Within revTPSS, RuBaPF [P4/nmm] (uniaxial strain ∥ [100]: +2%) is found to have a density of states within about 0.2 eV of the Fermi level of 0.303 states/eV per atom.

Within LAK, Ag8Ta [I4/mmm] is found to have a density of states within about 0.2 eV of the Fermi level of 0.384 states/eV per atom.

NiAs-type TiTe was studied in BEEF-vdW, where its density of states within about 0.2 eV of the Fermi level equals 0.771 states/eV per atom and its mean Fermi velocity equals 1.988 10⁵ m/s.

Al4Cu3Ni [Cmmm] was studied in vdW-DF2, where its density of states within about 0.2 eV of the Fermi level equals 0.191 states/eV per atom.

Mo2VTiO6 [R3] (under uniaxial strain of +2% in the [0001] direction, other dimensions fixed) was studied in DFT-PBEsol (remark: doubtful), where its density of states within about 0.2 eV of the Fermi level equals 0.536 states/eV per atom, its spin polarisation near the Fermi level equals -39.34 %, its largest spin moment on one atom equals 1.038 μB, its energy relative to the unstrained cell equals 5.258 meV/atom and its uniaxial stress, positive in tension equals 8.542 GPa.

Al3CuNiPdY3 [P-6] was studied in AM05, where its density of states within about 0.2 eV of the Fermi level equals 0.741 states/eV per atom.

Within LAK, PbSiAs2 [I-42d] (in the unit cell of CdSiAs2) is found to have a density of states within about 0.2 eV of the Fermi level of 0.151 states/eV per atom.

Ni5Pt2Fe3 [P4/mmm] was studied in DFT (r2SCAN), where its density of states within about 0.2 eV of the Fermi level equals 0.930 states/eV per atom, its spin polarisation near the Fermi level equals -62.48 % and its largest spin moment on one atom equals 3.000 μB.

Sn3S4Te2 [P3m1] was studied in MS2, where its density of states within about 0.2 eV of the Fermi level equals 0.238 states/eV per atom.

Within N12, ordered In0.5Ga0.5Se0.25Te0.75 [R3m] is found to have a density of states within about 0.2 eV of the Fermi level of 0.361 states/eV per atom.

Within rev-vdW-DF2, InB4N2As3 [R3m] (in the unit cell of InB4N2P3) is found to have a density of states within about 0.2 eV of the Fermi level of 0.133 states/eV per atom.

Zr4MgN5 [Immm] ((001) biaxial strain, ε = +3%) was studied in LDA (VWN), where its density of states within about 0.2 eV of the Fermi level equals 0.264 states/eV per atom.

CoGdC2 [Cc] was studied in hybrid DFT (HSE06), where its density of states within about 0.2 eV of the Fermi level equals 0.123 states/eV per atom, its spin polarisation near the Fermi level equals 68.14 % and its largest spin moment on one atom equals 7.010 μB.

Within DFT-PBEsol, Ir2ZrSi [Cmcm] ((010) biaxial strain, ε = -1.5%) is found to have a density of states within about 0.2 eV of the Fermi level of 0.564 states/eV per atom, an energy relative to the unstrained cell of 10.41 meV/atom and a mean in-plane stress, positive in tension of -7.294 GPa.

Ag2CaGe2 [I4/mmm] ((001) biaxial strain, ε = +3%) was studied in DFT-PBEsol, where its density of states within about 0.2 eV of the Fermi level equals 0.301 states/eV per atom, its energy relative to the unstrained cell equals 8.993 meV/atom and its mean in-plane stress, positive in tension equals 2.367 GPa.

CuAg2NiO4 [P2/m] (under biaxial strain of +1% in the (001) plane, other dimensions fixed) was studied in DFT-PBEsol, where its density of states within about 0.2 eV of the Fermi level equals 0.552 states/eV per atom, its spin polarisation near the Fermi level equals -19.97 % and its largest spin moment on one atom equals 0.451 μB.

Within DFT (r2SCAN), AlIn4N3P2 [Cm] is found to have a density of states within about 0.2 eV of the Fermi level of 0.037 states/eV per atom.

ordered Hf1.5Ti0.5Pt3 [Amm2] ((001) biaxial strain, ε = -1%) was studied in DFT (r2SCAN), where its density of states within about 0.2 eV of the Fermi level equals 0.482 states/eV per atom, its energy relative to the unstrained cell equals 3.935 meV/atom and its mean in-plane stress, positive in tension equals -3.648 GPa.

Mg6ZnGa2 [P-62m] was studied in WC, where its density of states within about 0.2 eV of the Fermi level equals 0.460 states/eV per atom.

Sn4GeSi3 [P3m1] was studied in WC, where its density of states within about 0.2 eV of the Fermi level equals 0.263 states/eV per atom.

PtPd2Tl [P4/mmm] was studied in rMS-RPBEl, where its density of states within about 0.2 eV of the Fermi level equals 0.881 states/eV per atom and its mean Fermi velocity equals 3.305 10⁵ m/s.

fcc Ir was studied in MS2, where its density of states within about 0.2 eV of the Fermi level equals 0.873 states/eV per atom and its mean Fermi velocity equals 8.113 10⁵ m/s.

Within DFT (r2SCAN), ordered NiPdSb0.5As0.5 [P4mm] is found to have a density of states within about 0.2 eV of the Fermi level of 0.717 states/eV per atom.

Bi4Cu3Mg3 [P-43m] was studied in r2SCAN+D3(BJ) (remark: doubtful), where its density of states within about 0.2 eV of the Fermi level equals 0.368 states/eV per atom.